First-principles data

gas-phase reaction MoO2Br2 + CH3SH → MoO2(CH3S)Br + HBr by PW6B95-D3(BJ)//ωB97X-D3(BJ) (remark: the same calculation in ωB97M-V missed its lab check on transition metals' reaction enthalpies) → enthalpy change from reactants to products at 298 K 22.5 kJ/mol
HfZrO4 (Pc), Al on Zr's site next to F on O's site, polar orthorhombic phase, Hf and Zr in alternate (001) planes, charge -1, spin 1/2, on the O site with 1 Hf and 2 Zr at a mean 2.11 Å, about C1 symmetry, nucleus: Al with 5 O at 1.90 to 1.98 Å and 1 F at 1.93 Å, part of the defect, 3.95 Å from the atom with the most spin by DD-PBE0 on HSE06 geometries → quadrupole coupling constant C_Q(²⁷Al) 4.38 MHz, Voronoi atomic spin population ρ 0.000 electrons
cubic gallium(III) phosphide, Zn at the Ga position paired with a H interstitial defect (Zn_{Ga}–H_{i}), charge -1, spin 1/2, about Cs symmetry, nucleus: H with 1 P at 1.51 Å, part of the defect, 4.08 Å from the atom with the most spin by PBEsol on HSE06 geometries (remark: this charge is never the stable one) → ¹H isotropic hyperfine coupling constant 324 MHz, ¹H dipolar hyperfine coupling T (A∥ = a_iso + 2T) 1.27 MHz, Voronoi atomic spin population ρ 0.179 electrons
abstraction reaction Al(CH3)2Cl + NH2 → Al(CH2)(CH3)Cl + NH3 in the gas phase by transition-state theory with Eckart tunneling on r²SCAN-D4//ωB97X-D3(BJ) (remark: overstated, as the saddle lies below the reactants) → log₁₀ of the rate coefficient in cm³ molecule⁻¹ s⁻¹ at 100 °C in the high-pressure limit -9.2, log₁₀ of the rate coefficient in cm³ molecule⁻¹ s⁻¹ at 200 °C in the high-pressure limit -9.2, log₁₀ of the rate coefficient in cm³ molecule⁻¹ s⁻¹ at 300 °C in the high-pressure limit -9.3, log₁₀ of the rate coefficient in cm³ molecule⁻¹ s⁻¹ at 400 °C in the high-pressure limit -9.5
Nb(iPr)Cl4 + e⁻ → NbCl4⁻ + (CH3)2CH• (gas phase) by B2GP-PLYP-D3(BJ)//ωB97X-D3(BJ) (remark: not checked against measurements) → reaction threshold energy from thermochemistry at 0 K -0.93 eV
amorphous 2:1:2 indium-gallium-zinc oxide, Ga atom (bonded to 5 O; 3.66 Å from the defect) at interstitial H (charge -1; as H on metal; nearest metals In at 1.8 Å, In at 2.2 Å, Ga at 2.7 Å, Zn at 2.8 Å and Ga at 2.9 Å) by r2SCAN (remark: such values missed their lab check; a learned potential made the glass; usually not the lowest form at this charge) → C_Q(⁷¹Ga) 9.9 MHz, asymmetry η_Q of the quadrupole coupling tensor 0.70
clean anatase TiO2(101) surface, C atom (bonded to H and 2 C; one of 2 alike) of intact adsorbed thiophene, θ = 0.86 nm⁻² by HSE06 ΔSCF on r²SCAN+rVV10 geometries (remark: not checked against measurements) → core-level C 1s binding-energy shift (relative to C bonded to H and 2 C in gaseous thiophene) -0.37 eV
regular Si-Si bond with 2 added H atoms near the Si4O5N2/Si(001) interface, in the amorphous Si4O5N2, 0.1 Å away from interface 2 by HSE06 (remark: one site in one model; shallow levels aren't counted) → stable charge state throughout the Si band gap 0.00 e
silicon vacancy close to the interface between a SiO2 overlayer and 4H-SiC(1-100), interface 1, site 1.0 Å inside 4H-SiC, with 3 C and 1 O nearest neighbours bonded by HSE06 (remark: one site in one model; one charge is only metastable; the defect moves or rebonds away from this site; includes a wider rearrangement of the stack; its rebonding leaves an atom further out short of a bond; not converged with the cell's size; this method missed its lab check) → E_t − E_v (-1/-2), 4H-SiC 3.73 eV, depth of the -1/-2 charge transition level below the conduction band edge of 4H-SiC -0.60 eV, ε(-1/-2) − E_VBM, a-SiO2 5.88 eV, separation between the amorphous SiO2 conduction-band edge and the -1/-2 trap level, E_C − E_t 1.59 eV
trigonal Nb2N (niobium subnitride) (#162), Mn diffusion via vacancies, occupying the Nb lattice site, associated with a missing Nb atom by RPBE on r²SCAN geometries (remark: not checked against measurements; activation energies built on it missed their lab check) → activation energy for migration within the (001) plane 2.67 eV, upper bound on the migration barrier for three-dimensional diffusion 3.19 eV, peak energy of the highest impurity–vacancy exchange step, measured from the most strongly bound impurity–vacancy pair 1.90 eV
cubic FeAl (iron monoaluminide) (#221), (211) cleavage, separated between two adjacent mixed Fe–Al layers, originally 1.16 Å apart by r2SCAN (remark: a lower, probably false magnetic state was set aside) → rigid decohesion energy at an opening of 0.15 Å 0.164 J/m², rigid decohesion energy at an opening of 0.3 Å 0.560 J/m², rigid decohesion energy at an opening of 0.45 Å 1.080 J/m², rigid decohesion energy at an opening of 0.6 Å 1.649 J/m², rigid decohesion energy at an opening of 0.8 Å 2.407 J/m², rigid decohesion energy at an opening of 1.05 Å 3.269 J/m²
aqueous In-O scission with HF as the etching species (InCl2(H2O)-OIn(OH)2(H2O) cluster for In2O3), extra explicit waters: 3, etchant: 1 M, path: new group binds to the metal first by B3LYP-D4/C-PCM (remark: this method missed its lab check; the metal has fewer neighbors than in many solids, so may react far more easily than its film; the metal may hold too few waters; ωB97M-V's barriers on metals are below measured ones; forms with a further bridge, which can be much lower, were left out) → free energy difference at 25 °C between the two points that fix the ωB97M-V barrier (upper minus lower) 31.9 kJ/mol
CH3N(CH3)CH2CHN(CH3)CH3(ads) → CH3N(CH3)CH2CH(ads) + N(CH3)2(ads) on mixed-terminated (Co/Si) CoSi2(110) by r²SCAN+rVV10//rev-vdW-DF2 (remark: the same calculation in rev-vdW-DF2 missed its lab check) → activation energy from the adsorbed reactant 0.99 eV
m-hafnium dioxide, Mg at the Hf position paired with Y at the Hf position (MgHf–YHf), global-minimum configuration found for each charge state by r2SCAN (remark: not checked against measurements) → relaxation volume ΔV_rel of the 0 charge state 6.9 Å^3
amorphous 3:1:2 indium-gallium-zinc oxide, O atom (bonded to 1 In, 1 Ga and 1 Zn; 3.32 Å from the defect) at an O vacancy (charge 0; the missing O was bonded to 1 In and 2 Zn; nearest metals Zn at 1.7 Å, Zn at 1.8 Å, In at 1.8 Å, In at 3.2 Å and Ga at 3.5 Å) by r2SCAN (remark: not checked against measurements; a learned potential made the glass; with the core hole its sign may differ) → initial-state contribution to the O 1s binding energy shift from the average over O atoms in the defect-free film -0.07 eV, initial-state O 1s core-level shift (CLS) from the same atom's binding energy in the pristine structure -0.01 eV
rutile germanium oxide, Mn at the Ge position (MnGe), charge -1, spin 2, about D2h symmetry, nucleus: Ge with 6 O at 1.87 to 1.93 Å, 3.41 Å from the atom with the most spin, mean of 4 alike by PBEsol on HSE06 geometries → ⁷³Ge NQCC (eQV_zz/h) 12.9 MHz, Voronoi atomic spin population ρ 0.003 electrons